Relaxed structures from a DFT study of the reaction O-H* + (O)2Al(OiPr)* → (O)3Al* + iPrOH (later ligand exchange; following O-H* + AlMe2(OiPr) → O-AlMe(OiPr)* + CH4 and then O-H* + O-AlMe(OiPr)* → (O)2Al(OiPr)* + CH4; the grafted Al is bonded to two O and one OH of the surface) on hydroxylated α-Al2O3(0001), with 15.3 bridging OH per nm²

They can include metastable forms and reference structures, such as a clean host or a free molecule. Learned potentials proposed many of the starting structures, and made any amorphous part.

A slab (Al50C3H26O85), relaxed in r2SCAN+rVV10 with the first 35 atoms held:
164
Lattice="12.5758 0 0 -6.2879 10.891 0 0 0 25" pbc="T T F"
Al 0.001 0 6
Al 8.085 1.556 6
Al 3.594 3.112 6
Al -0.897 4.668 6
Al 7.187 6.224 6
Al 2.696 7.78 6
Al -1.796 9.335 6
O 11.002 0.59 6.137
O 1.299 1.069 6.137
O 3.871 1.453 6.137
O 6.511 2.146 6.137
O 9.383 2.625 6.137
O -0.621 3.009 6.137
O 2.019 3.702 6.137
O 4.892 4.181 6.137
O 7.464 4.565 6.137
O -2.472 5.258 6.137
O 0.401 5.737 6.137
O 2.972 6.121 6.137
O 5.612 6.814 6.137
O -4.091 7.293 6.137
O -1.519 7.677 6.137
O 1.121 8.369 6.137
O 3.994 8.848 6.137
O 6.565 9.233 6.137
O -3.37 9.925 6.137
O -0.498 10.404 6.137
O 2.074 10.788 6.137
Al 5.39 1.038 7.002
Al 0.899 2.594 7.002
Al 8.984 4.149 7.002
Al 4.492 5.705 7.002
Al 0.001 7.261 7.002
Al -4.49 8.817 7.002
Al 3.594 10.373 7.002
Al 2.693 0.518 7.278
Al 10.78 2.075 7.283
Al 6.29 3.631 7.28
Al 1.795 5.189 7.281
Al -2.693 6.741 7.28
Al 5.389 8.3 7.282
Al 0.901 9.854 7.282
O 4.273 0.066 8.285
O 6.788 0.56 8.281
O 9.597 0.936 8.281
O -0.214 1.619 8.277
O 2.299 2.115 8.273
O 5.103 2.486 8.28
O 7.866 3.177 8.283
O 10.378 3.673 8.275
O 0.617 4.046 8.275
O 3.375 4.736 8.279
O 5.89 5.225 8.278
O 8.696 5.6 8.279
O -1.113 6.291 8.278
O 1.402 6.788 8.278
O 4.209 7.157 8.282
O 6.972 7.842 8.284
O -3.093 8.335 8.278
O -0.281 8.715 8.277
O 2.48 9.404 8.284
O 4.993 9.894 8.278
O -4.775 10.266 8.279
Al 3.587 3.113 9.134
Al 7.185 6.216 9.148
Al -1.791 9.328 9.146
Al 8.088 1.556 9.158
Al -0.898 4.669 9.157
Al 2.698 7.783 9.163
Al 6.287 10.888 9.157
Al 5.389 1.035 9.61
Al 0.887 2.601 9.603
Al 8.989 4.149 9.61
Al 4.482 5.717 9.612
Al 0.011 7.264 9.612
Al -4.502 8.808 9.607
Al 3.595 10.377 9.62
O -0.631 3.236 10.438
O 4.711 4.072 10.446
O 8.366 0.128 10.475
O 11.186 0.485 10.469
O 1.127 0.968 10.454
O 3.857 1.677 10.476
O 6.69 2.032 10.469
O 9.189 2.531 10.481
O 2.207 3.582 10.471
O 7.465 4.78 10.476
O -2.288 5.154 10.461
O 0.222 5.638 10.455
O 2.97 6.346 10.471
O 5.802 6.702 10.465
O 8.306 7.178 10.476
O -1.513 7.909 10.457
O 1.308 8.266 10.472
O 3.812 8.746 10.473
O 6.568 9.459 10.468
O -3.186 9.797 10.458
O -0.688 10.303 10.472
Al 2.691 0.484 11.328
Al 10.791 2.096 11.424
Al 6.273 3.616 11.376
Al 1.785 5.188 11.433
Al -2.666 6.74 11.361
Al 5.398 8.302 11.397
Al 0.905 9.858 11.397
Al 12.534 0.051 11.739
Al 8.075 1.582 11.733
Al 3.592 3.168 11.684
Al -0.843 4.69 11.734
Al 7.168 6.234 11.712
Al 2.676 7.796 11.742
Al -1.818 9.358 11.723
O 4.041 0.014 12.605
O 6.936 0.452 12.608
H 4.809 0.612 12.623
O 9.601 1.148 12.607
O -0.391 1.586 12.574
O 5.076 2.64 12.563
O -1.966 3.581 12.64
O 0.657 4.236 12.583
O 3.198 4.663 12.608
O 6.022 5.111 12.583
H 3.937 5.292 12.637
O 8.713 5.708 12.606
O -1.322 6.219 12.6
O 1.529 6.68 12.597
O 4.226 7.327 12.573
O 6.785 7.748 12.632
O -2.948 8.212 12.606
H 7.538 8.363 12.645
O -0.287 8.897 12.577
O 2.272 9.326 12.634
O 5.151 9.776 12.614
O -4.761 10.476 12.553
O 2.429 2.057 12.683
O 7.585 3.077 12.654
H 8.19 3.82 12.735
H 9.822 4.13 12.73
H -0.561 6.823 12.651
H 3.022 9.943 12.675
Al 0.767 2.664 13.279
H 7.317 0.184 13.447
H 2.91 1.714 13.45
H -2.528 7.931 13.423
H 9.809 1.501 13.475
H 5.256 2.903 13.465
H 6.305 4.876 13.468
H 8.838 6.095 13.476
H 1.746 6.337 13.467
H 4.375 7.566 13.487
H -0.104 9.127 13.488
H 5.515 9.514 13.462
H -4.557 10.623 13.477
O 1.079 2.421 14.956
H -1.572 3.007 15.137
H 0.088 4.905 15.36
H 11.369 1.429 15.86
C -1.105 2.509 15.993
C 0.37 2.89 16.078
C 0.543 4.398 16.217
H 1.604 4.652 16.243
H 10.934 2.801 16.899
H 0.803 2.406 16.965
H 0.07 4.77 17.131

A slab (Al50H18O84), relaxed in r2SCAN+rVV10 with the first 35 atoms held:
152
Lattice="12.5758 0 0 -6.2879 10.891 0 0 0 25" pbc="T T F"
Al 0.001 0 6
Al 8.085 1.556 6
Al 3.594 3.112 6
Al -0.897 4.668 6
Al 7.187 6.224 6
Al 2.696 7.78 6
Al -1.796 9.335 6
O 11.002 0.59 6.137
O 1.299 1.069 6.137
O 3.871 1.453 6.137
O 6.511 2.146 6.137
O 9.383 2.625 6.137
O -0.621 3.009 6.137
O 2.019 3.702 6.137
O 4.892 4.181 6.137
O 7.464 4.565 6.137
O -2.472 5.258 6.137
O 0.401 5.737 6.137
O 2.972 6.121 6.137
O 5.612 6.814 6.137
O -4.091 7.293 6.137
O -1.519 7.677 6.137
O 1.121 8.369 6.137
O 3.994 8.848 6.137
O 6.565 9.233 6.137
O -3.37 9.925 6.137
O -0.498 10.404 6.137
O 2.074 10.788 6.137
Al 5.39 1.038 7.002
Al 0.899 2.594 7.002
Al 8.984 4.149 7.002
Al 4.492 5.705 7.002
Al 0.001 7.261 7.002
Al -4.49 8.817 7.002
Al 3.594 10.373 7.002
Al 2.697 0.516 7.28
Al 10.777 2.075 7.282
Al 6.289 3.63 7.281
Al 1.799 5.19 7.281
Al -2.693 6.744 7.281
Al 5.389 8.298 7.283
Al 0.899 9.854 7.282
O 4.273 0.065 8.277
O 6.79 0.559 8.277
O 9.598 0.935 8.28
O -0.215 1.618 8.28
O 2.296 2.117 8.275
O 5.106 2.486 8.276
O 7.873 3.177 8.282
O 10.393 3.668 8.291
O 0.608 4.042 8.278
O 3.371 4.726 8.286
O 5.891 5.223 8.278
O 8.7 5.599 8.28
O -1.115 6.292 8.276
O 1.401 6.785 8.276
O 4.208 7.154 8.278
O 6.972 7.846 8.284
O -3.095 8.34 8.278
O -0.283 8.714 8.275
O 2.48 9.402 8.283
O 4.992 9.894 8.279
O -4.78 10.275 8.288
Al 7.186 6.22 9.147
Al 8.085 1.553 9.156
Al 3.602 3.103 9.163
Al -0.894 4.683 9.167
Al 2.699 7.779 9.16
Al -1.797 9.338 9.15
Al 6.277 10.886 9.165
Al 0.898 2.59 9.542
Al 5.388 1.033 9.614
Al 8.986 4.146 9.612
Al 4.482 5.703 9.614
Al 0.006 7.273 9.609
Al -4.493 8.822 9.618
Al 3.587 10.37 9.618
O 8.363 0.126 10.473
O 11.174 0.473 10.475
O 1.106 0.997 10.49
O 3.87 1.672 10.458
O 6.696 2.032 10.462
O 9.192 2.526 10.479
O -0.577 3.198 10.509
O 2.166 3.579 10.485
O 4.697 4.065 10.455
O 7.466 4.779 10.474
O -2.278 5.146 10.466
O 0.213 5.642 10.453
O 2.969 6.348 10.461
O 5.801 6.696 10.461
O 8.304 7.178 10.47
O -1.519 7.907 10.451
O 1.309 8.264 10.468
O 3.811 8.74 10.47
O 6.563 9.458 10.475
O -3.19 9.816 10.469
O -0.681 10.297 10.461
Al 2.712 0.519 11.434
Al 10.755 2.07 11.438
Al 6.264 3.616 11.381
Al 1.802 5.215 11.422
Al -2.676 6.749 11.363
Al 5.391 8.28 11.398
Al 0.899 9.855 11.395
Al 8.054 1.58 11.731
Al 7.17 6.23 11.713
Al 2.676 7.805 11.74
Al -1.818 9.355 11.719
Al 6.231 10.886 11.745
Al 3.588 3.106 11.751
Al -0.865 4.726 11.76
Al 0.871 2.61 12.461
O 6.933 0.443 12.611
O 9.577 1.14 12.615
O -0.43 1.525 12.617
O 2.451 1.999 12.602
O 5.12 2.631 12.55
O 7.596 3.083 12.648
O -1.968 3.572 12.631
O 0.652 4.285 12.6
O 3.199 4.66 12.595
O 6.021 5.114 12.579
H 3.953 5.271 12.616
O 8.715 5.706 12.6
O -1.333 6.241 12.611
O 1.533 6.689 12.59
O 4.22 7.31 12.564
O 6.78 7.743 12.629
O -2.958 8.208 12.593
O -0.281 8.876 12.567
O 2.272 9.328 12.632
O 5.125 9.746 12.619
O -4.784 10.442 12.584
O -2.224 10.853 12.626
H 4.786 0.605 12.698
H 8.196 3.832 12.713
H 9.81 4.096 12.746
H -0.581 6.857 12.663
H 7.52 8.373 12.66
H 3.022 9.944 12.674
H 7.334 0.168 13.439
H -2.559 7.947 13.427
H 9.777 1.514 13.476
H 5.28 2.785 13.48
H 6.282 4.863 13.466
H 8.841 6.092 13.47
H 1.757 6.334 13.452
H 4.379 7.532 13.48
H -0.122 9.139 13.473
H 5.494 9.49 13.467
H -4.564 10.757 13.463

A slab (Al50H18O84), relaxed in r2SCAN+rVV10 with the first 35 atoms held:
152
Lattice="12.5758 0 0 -6.2879 10.891 0 0 0 25" pbc="T T F"
Al 0.001 0 6
Al 8.085 1.556 6
Al 3.594 3.112 6
Al -0.897 4.668 6
Al 7.187 6.224 6
Al 2.696 7.78 6
Al -1.796 9.335 6
O 11.002 0.59 6.137
O 1.299 1.069 6.137
O 3.871 1.453 6.137
O 6.511 2.146 6.137
O 9.383 2.625 6.137
O -0.621 3.009 6.137
O 2.019 3.702 6.137
O 4.892 4.181 6.137
O 7.464 4.565 6.137
O -2.472 5.258 6.137
O 0.401 5.737 6.137
O 2.972 6.121 6.137
O 5.612 6.814 6.137
O -4.091 7.293 6.137
O -1.519 7.677 6.137
O 1.121 8.369 6.137
O 3.994 8.848 6.137
O 6.565 9.233 6.137
O -3.37 9.925 6.137
O -0.498 10.404 6.137
O 2.074 10.788 6.137
Al 5.39 1.038 7.002
Al 0.899 2.594 7.002
Al 8.984 4.149 7.002
Al 4.492 5.705 7.002
Al 0.001 7.261 7.002
Al -4.49 8.817 7.002
Al 3.594 10.373 7.002
Al 2.697 0.516 7.281
Al 10.778 2.074 7.28
Al 6.287 3.631 7.283
Al 1.8 5.189 7.28
Al -2.694 6.743 7.28
Al 5.39 8.298 7.284
Al 0.898 9.855 7.282
O 4.274 0.067 8.278
O 6.79 0.56 8.279
O 9.598 0.934 8.28
O -0.212 1.616 8.279
O 2.3 2.117 8.278
O 5.104 2.488 8.279
O 7.873 3.178 8.28
O 10.393 3.667 8.284
O 0.611 4.041 8.277
O 3.369 4.731 8.288
O 5.889 5.225 8.277
O 8.703 5.599 8.279
O -1.113 6.289 8.275
O 1.4 6.786 8.278
O 4.205 7.155 8.279
O 6.974 7.845 8.283
O -3.091 8.337 8.278
O -0.285 8.714 8.279
O 2.477 9.404 8.284
O 4.992 9.893 8.278
O -4.776 10.272 8.285
Al 8.084 1.557 9.155
Al 3.6 3.108 9.175
Al -0.893 4.678 9.156
Al 7.186 6.219 9.15
Al 2.697 7.783 9.156
Al -1.798 9.341 9.154
Al 6.284 10.882 9.162
Al 0.905 2.583 9.549
Al 5.389 1.039 9.615
Al 8.986 4.145 9.607
Al 4.48 5.71 9.616
Al 0.007 7.27 9.607
Al -4.487 8.815 9.619
Al 3.586 10.376 9.616
O 8.359 0.14 10.474
O 11.182 0.469 10.472
O 1.118 0.983 10.486
O 3.88 1.666 10.474
O 6.695 2.046 10.466
O 9.204 2.523 10.467
O -0.583 3.193 10.494
O 2.17 3.571 10.486
O 4.69 4.073 10.454
O 7.468 4.791 10.462
O -2.276 5.133 10.463
O 0.213 5.638 10.457
O 2.96 6.36 10.468
O 5.8 6.705 10.459
O 8.31 7.176 10.475
O -1.515 7.883 10.459
O 1.301 8.273 10.475
O 3.811 8.745 10.463
O 6.566 9.453 10.47
O -3.18 9.799 10.47
O -0.688 10.3 10.463
Al 2.73 0.505 11.432
Al 10.767 2.049 11.431
Al 6.265 3.651 11.38
Al 1.8 5.207 11.405
Al -2.673 6.722 11.372
Al 5.391 8.284 11.397
Al 0.889 9.894 11.392
Al 8.075 1.615 11.727
Al -0.876 4.672 11.736
Al 7.174 6.244 11.721
Al 2.679 7.833 11.728
Al -1.8 9.298 11.726
Al 6.252 10.88 11.739
Al 3.617 3.097 11.78
Al 0.899 2.604 12.519
O 6.877 0.536 12.606
O 9.581 1.124 12.606
O -0.407 1.518 12.613
O 2.475 1.984 12.615
O 5.15 2.786 12.63
O 7.637 3.125 12.615
O -1.952 3.525 12.63
O 0.654 4.282 12.594
O 3.181 4.679 12.58
O 6.014 5.148 12.555
H 3.949 5.272 12.616
O 8.717 5.697 12.594
O -1.343 6.166 12.632
O 1.486 6.74 12.614
O 4.202 7.327 12.568
O 6.779 7.757 12.628
O -2.933 8.164 12.603
O -0.252 9.008 12.624
O 2.27 9.368 12.605
O 5.129 9.754 12.611
O -4.77 10.425 12.577
O -2.243 10.786 12.637
H 8.196 3.908 12.674
H -0.507 6.641 12.71
H 7.509 8.399 12.657
H 3.02 9.984 12.661
H 4.85 0.398 12.786
H 9.819 4.018 12.804
H 5.566 1.968 12.911
H 0.198 8.201 12.893
H 7.169 0.161 13.443
H 6.154 4.798 13.437
H 9.781 1.482 13.473
H 8.838 6.068 13.472
H 1.769 6.359 13.452
H 4.371 7.54 13.484
H -2.544 7.942 13.453
H 5.484 9.499 13.465
H -4.54 10.715 13.463

A slab (Al50H18O84), relaxed in r2SCAN+rVV10 with the first 35 atoms held:
152
Lattice="12.5758 0 0 -6.2879 10.891 0 0 0 25" pbc="T T F"
Al 0.001 0 6
Al 8.085 1.556 6
Al 3.594 3.112 6
Al -0.897 4.668 6
Al 7.187 6.224 6
Al 2.696 7.78 6
Al -1.796 9.335 6
O 11.002 0.59 6.137
O 1.299 1.069 6.137
O 3.871 1.453 6.137
O 6.511 2.146 6.137
O 9.383 2.625 6.137
O -0.621 3.009 6.137
O 2.019 3.702 6.137
O 4.892 4.181 6.137
O 7.464 4.565 6.137
O -2.472 5.258 6.137
O 0.401 5.737 6.137
O 2.972 6.121 6.137
O 5.612 6.814 6.137
O -4.091 7.293 6.137
O -1.519 7.677 6.137
O 1.121 8.369 6.137
O 3.994 8.848 6.137
O 6.565 9.233 6.137
O -3.37 9.925 6.137
O -0.498 10.404 6.137
O 2.074 10.788 6.137
Al 5.39 1.038 7.002
Al 0.899 2.594 7.002
Al 8.984 4.149 7.002
Al 4.492 5.705 7.002
Al 0.001 7.261 7.002
Al -4.49 8.817 7.002
Al 3.594 10.373 7.002
Al 2.696 0.517 7.28
Al 10.778 2.075 7.281
Al 6.287 3.631 7.282
Al 1.8 5.19 7.281
Al -2.693 6.743 7.281
Al 5.389 8.298 7.283
Al 0.899 9.854 7.282
O 4.274 0.065 8.277
O 6.79 0.559 8.28
O 9.596 0.934 8.28
O -0.214 1.617 8.279
O 2.3 2.116 8.278
O 5.105 2.485 8.28
O 7.872 3.178 8.28
O 10.394 3.669 8.287
O 0.611 4.041 8.276
O 3.371 4.727 8.287
O 5.89 5.224 8.277
O 8.702 5.599 8.279
O -1.113 6.29 8.276
O 1.401 6.786 8.275
O 4.208 7.156 8.278
O 6.973 7.846 8.284
O -3.094 8.339 8.277
O -0.284 8.715 8.277
O 2.479 9.404 8.285
O 4.991 9.894 8.279
O -4.779 10.274 8.287
Al 7.186 6.22 9.15
Al -1.798 9.337 9.146
Al 8.085 1.557 9.151
Al 3.6 3.106 9.176
Al -0.891 4.679 9.165
Al 2.699 7.779 9.161
Al 6.278 10.885 9.164
Al 0.903 2.588 9.544
Al 5.389 1.037 9.612
Al 8.989 4.149 9.608
Al 4.482 5.706 9.617
Al 0.008 7.268 9.608
Al -4.496 8.818 9.617
Al 3.585 10.372 9.619
O -1.521 7.899 10.45
O 8.356 0.132 10.481
O 11.175 0.474 10.473
O 1.11 0.992 10.489
O 3.88 1.66 10.474
O 6.695 2.04 10.467
O 9.201 2.524 10.467
O -0.576 3.198 10.499
O 2.171 3.567 10.489
O 4.695 4.066 10.453
O 7.471 4.789 10.465
O -2.274 5.141 10.464
O 0.218 5.638 10.452
O 2.968 6.355 10.46
O 5.802 6.704 10.458
O 8.307 7.178 10.471
O 1.305 8.269 10.467
O 3.805 8.746 10.473
O 6.561 9.458 10.473
O -3.191 9.809 10.467
O -0.688 10.299 10.467
Al 2.714 0.511 11.431
Al 10.766 2.069 11.433
Al 6.269 3.648 11.38
Al 1.813 5.209 11.419
Al -2.675 6.731 11.364
Al 5.386 8.283 11.399
Al 0.89 9.861 11.384
Al 8.073 1.604 11.716
Al 7.175 6.243 11.722
Al 2.667 7.815 11.745
Al -1.831 9.319 11.71
Al 6.235 10.885 11.744
Al 3.62 3.087 11.781
Al -0.855 4.716 11.757
Al 0.893 2.605 12.471
O 6.889 0.505 12.625
O 9.577 1.138 12.613
O -0.418 1.527 12.611
O 2.468 1.981 12.609
O 5.152 2.775 12.629
O 7.626 3.104 12.62
O -1.959 3.562 12.626
O 0.661 4.278 12.597
O 3.2 4.657 12.582
O 6.02 5.142 12.557
H 3.963 5.256 12.618
O 8.721 5.699 12.595
O -1.324 6.231 12.609
O 1.531 6.69 12.594
O 4.21 7.326 12.565
O 6.778 7.757 12.628
O -2.961 8.182 12.593
O -0.279 8.891 12.558
O 2.25 9.354 12.628
O 5.119 9.755 12.616
O -4.782 10.434 12.581
O -2.246 10.798 12.647
H 4.839 0.436 12.731
H 8.194 3.874 12.715
H 9.812 4.075 12.739
H -0.562 6.834 12.656
H 7.511 8.395 12.659
H 3.006 9.964 12.672
H 5.581 1.983 12.959
H 6.152 4.8 13.442
H -2.568 7.926 13.431
H 7.289 0.217 13.451
H 9.776 1.521 13.47
H 8.842 6.069 13.473
H 1.768 6.328 13.45
H 4.385 7.514 13.486
H -0.099 9.077 13.478
H 5.478 9.496 13.467
H -4.563 10.744 13.462

A slab (Al50H18O84), relaxed in r2SCAN+rVV10 with the first 35 atoms held:
152
Lattice="12.5758 0 0 -6.2879 10.891 0 0 0 25" pbc="T T F"
Al 0.001 0 6
Al 8.085 1.556 6
Al 3.594 3.112 6
Al -0.897 4.668 6
Al 7.187 6.224 6
Al 2.696 7.78 6
Al -1.796 9.335 6
O 11.002 0.59 6.137
O 1.299 1.069 6.137
O 3.871 1.453 6.137
O 6.511 2.146 6.137
O 9.383 2.625 6.137
O -0.621 3.009 6.137
O 2.019 3.702 6.137
O 4.892 4.181 6.137
O 7.464 4.565 6.137
O -2.472 5.258 6.137
O 0.401 5.737 6.137
O 2.972 6.121 6.137
O 5.612 6.814 6.137
O -4.091 7.293 6.137
O -1.519 7.677 6.137
O 1.121 8.369 6.137
O 3.994 8.848 6.137
O 6.565 9.233 6.137
O -3.37 9.925 6.137
O -0.498 10.404 6.137
O 2.074 10.788 6.137
Al 5.39 1.038 7.002
Al 0.899 2.594 7.002
Al 8.984 4.149 7.002
Al 4.492 5.705 7.002
Al 0.001 7.261 7.002
Al -4.49 8.817 7.002
Al 3.594 10.373 7.002
Al 2.697 0.516 7.28
Al 10.776 2.075 7.281
Al 6.289 3.629 7.281
Al 1.799 5.191 7.281
Al -2.693 6.744 7.282
Al 5.389 8.298 7.283
Al 0.899 9.854 7.282
O 4.273 0.065 8.276
O 6.791 0.559 8.277
O 9.598 0.935 8.28
O -0.215 1.618 8.28
O 2.297 2.118 8.275
O 5.107 2.487 8.275
O 7.874 3.177 8.281
O 10.396 3.668 8.294
O 0.607 4.042 8.278
O 3.37 4.725 8.287
O 5.891 5.223 8.278
O 8.701 5.598 8.281
O -1.115 6.292 8.275
O 1.401 6.785 8.275
O 4.208 7.153 8.278
O 6.972 7.847 8.284
O -3.095 8.342 8.278
O -0.283 8.714 8.275
O 2.48 9.401 8.283
O 4.992 9.893 8.279
O -4.781 10.277 8.29
Al 7.186 6.22 9.148
Al 8.086 1.553 9.157
Al 3.605 3.101 9.166
Al -0.893 4.687 9.17
Al 2.698 7.778 9.161
Al -1.796 9.339 9.151
Al 6.274 10.885 9.168
Al 0.899 2.591 9.53
Al 5.389 1.033 9.614
Al 8.988 4.146 9.613
Al 4.482 5.704 9.614
Al 0.006 7.274 9.61
Al -4.492 8.823 9.619
Al 3.585 10.369 9.619
O 8.363 0.126 10.473
O 11.173 0.471 10.473
O 1.106 1.008 10.497
O 3.872 1.672 10.457
O 6.697 2.033 10.462
O 9.193 2.525 10.48
O -0.566 3.192 10.517
O 2.159 3.574 10.491
O 4.695 4.064 10.455
O 7.466 4.779 10.474
O -2.276 5.144 10.467
O 0.212 5.643 10.452
O 2.968 6.349 10.461
O 5.802 6.697 10.461
O 8.304 7.178 10.47
O -1.52 7.908 10.451
O 1.309 8.265 10.467
O 3.811 8.74 10.469
O 6.564 9.46 10.476
O -3.19 9.818 10.47
O -0.681 10.297 10.46
Al 2.715 0.52 11.44
Al 10.753 2.067 11.443
Al 6.264 3.617 11.381
Al 1.8 5.217 11.427
Al -2.675 6.749 11.364
Al 5.39 8.28 11.398
Al 0.899 9.855 11.396
Al 8.054 1.581 11.732
Al 7.171 6.231 11.714
Al 2.676 7.805 11.741
Al -1.819 9.355 11.72
Al 3.59 3.105 11.758
Al -0.864 4.729 11.768
Al 6.228 10.885 11.751
Al 0.87 2.609 12.371
O 6.932 0.443 12.611
O 9.575 1.138 12.618
O -0.431 1.527 12.611
O 2.448 1.999 12.595
O 5.122 2.632 12.552
O 7.595 3.083 12.649
O -1.972 3.573 12.628
O 0.655 4.282 12.594
O 3.201 4.662 12.593
O 6.021 5.115 12.577
H 3.954 5.274 12.613
O 8.715 5.706 12.599
O -1.333 6.245 12.613
O 1.533 6.691 12.593
O 4.22 7.31 12.563
O 6.78 7.744 12.628
O -2.959 8.209 12.591
O -0.281 8.876 12.567
O 2.272 9.329 12.632
O 5.122 9.745 12.62
O -4.786 10.443 12.588
O -2.221 10.852 12.628
H 4.789 0.604 12.701
H 8.194 3.833 12.72
H 9.804 4.097 12.732
H -0.582 6.862 12.665
H 7.52 8.375 12.662
H 3.021 9.945 12.675
H 7.332 0.168 13.44
H -2.566 7.95 13.429
H 9.778 1.511 13.478
H 5.285 2.782 13.481
H 6.276 4.866 13.467
H 8.844 6.087 13.471
H 1.754 6.334 13.455
H 4.379 7.528 13.481
H -0.123 9.137 13.474
H 5.493 9.487 13.467
H -4.577 10.782 13.462

A slab (Al50H18O84), relaxed in r2SCAN+rVV10 with the first 35 atoms held:
152
Lattice="12.5758 0 0 -6.2879 10.891 0 0 0 25" pbc="T T F"
Al 0.001 0 6
Al 8.085 1.556 6
Al 3.594 3.112 6
Al -0.897 4.668 6
Al 7.187 6.224 6
Al 2.696 7.78 6
Al -1.796 9.335 6
O 11.002 0.59 6.137
O 1.299 1.069 6.137
O 3.871 1.453 6.137
O 6.511 2.146 6.137
O 9.383 2.625 6.137
O -0.621 3.009 6.137
O 2.019 3.702 6.137
O 4.892 4.181 6.137
O 7.464 4.565 6.137
O -2.472 5.258 6.137
O 0.401 5.737 6.137
O 2.972 6.121 6.137
O 5.612 6.814 6.137
O -4.091 7.293 6.137
O -1.519 7.677 6.137
O 1.121 8.369 6.137
O 3.994 8.848 6.137
O 6.565 9.233 6.137
O -3.37 9.925 6.137
O -0.498 10.404 6.137
O 2.074 10.788 6.137
Al 5.39 1.038 7.002
Al 0.899 2.594 7.002
Al 8.984 4.149 7.002
Al 4.492 5.705 7.002
Al 0.001 7.261 7.002
Al -4.49 8.817 7.002
Al 3.594 10.373 7.002
Al 2.696 0.515 7.28
Al 10.776 2.075 7.282
Al 6.289 3.629 7.282
Al 1.799 5.19 7.281
Al -2.693 6.744 7.281
Al 5.389 8.298 7.284
Al 0.899 9.854 7.282
O 4.273 0.066 8.277
O 6.791 0.559 8.277
O 9.598 0.935 8.28
O -0.215 1.617 8.279
O 2.297 2.118 8.276
O 5.108 2.487 8.275
O 7.874 3.177 8.281
O 10.395 3.668 8.294
O 0.608 4.042 8.278
O 3.37 4.725 8.288
O 5.891 5.223 8.278
O 8.701 5.598 8.281
O -1.115 6.292 8.276
O 1.401 6.785 8.276
O 4.208 7.153 8.278
O 6.972 7.847 8.284
O -3.095 8.342 8.278
O -0.283 8.714 8.275
O 2.48 9.401 8.283
O 4.992 9.893 8.279
O -4.781 10.277 8.29
Al 7.186 6.22 9.147
Al 8.086 1.553 9.157
Al 3.606 3.101 9.166
Al -0.894 4.687 9.171
Al 2.699 7.778 9.161
Al -1.796 9.339 9.151
Al 6.274 10.885 9.168
Al 0.899 2.591 9.53
Al 5.389 1.033 9.615
Al 8.987 4.146 9.613
Al 4.482 5.704 9.615
Al 0.006 7.274 9.609
Al -4.492 8.823 9.619
Al 3.585 10.369 9.619
O 8.363 0.126 10.472
O 11.173 0.471 10.474
O 1.106 1.008 10.497
O 3.872 1.673 10.457
O 6.697 2.033 10.462
O 9.192 2.525 10.48
O -0.567 3.193 10.517
O 2.158 3.574 10.492
O 4.696 4.064 10.455
O 7.466 4.779 10.474
O -2.277 5.145 10.467
O 0.212 5.644 10.453
O 2.969 6.349 10.461
O 5.802 6.697 10.461
O 8.304 7.178 10.47
O -1.52 7.908 10.45
O 1.309 8.265 10.467
O 3.811 8.739 10.469
O 6.564 9.46 10.476
O -3.191 9.818 10.471
O -0.681 10.297 10.46
Al 2.715 0.52 11.441
Al 10.753 2.068 11.444
Al 6.264 3.617 11.381
Al 1.8 5.217 11.428
Al -2.675 6.75 11.362
Al 5.39 8.28 11.397
Al 0.899 9.854 11.395
Al 8.054 1.58 11.732
Al 7.171 6.231 11.714
Al 2.676 7.805 11.741
Al -1.819 9.355 11.72
Al 3.589 3.104 11.759
Al -0.863 4.729 11.769
Al 6.227 10.885 11.751
Al 0.87 2.609 12.369
O 6.933 0.441 12.612
O 9.575 1.139 12.618
O -0.431 1.529 12.61
O 2.447 1.998 12.596
O 5.122 2.631 12.551
O -1.975 3.575 12.628
O 0.654 4.281 12.595
O 3.201 4.661 12.594
O 6.021 5.115 12.577
H 3.954 5.273 12.614
O 8.715 5.706 12.599
O -1.332 6.245 12.613
O 1.533 6.691 12.593
O 4.219 7.31 12.564
O 6.78 7.744 12.628
O -2.959 8.207 12.592
O -0.282 8.876 12.567
O 2.272 9.329 12.632
O 5.122 9.744 12.622
O -4.787 10.443 12.588
O -2.222 10.852 12.628
H 4.789 0.604 12.701
O 7.593 3.081 12.65
H 8.194 3.827 12.729
H 9.802 4.104 12.72
H -0.581 6.862 12.666
H 7.519 8.375 12.662
H 3.022 9.945 12.675
H 7.34 0.164 13.437
H -2.559 7.944 13.424
H 9.777 1.514 13.478
H 5.289 2.778 13.481
H 6.275 4.867 13.467
H 8.845 6.088 13.47
H 1.756 6.335 13.456
H 4.377 7.537 13.48
H -0.126 9.145 13.472
H 5.496 9.487 13.467
H -4.579 10.78 13.463
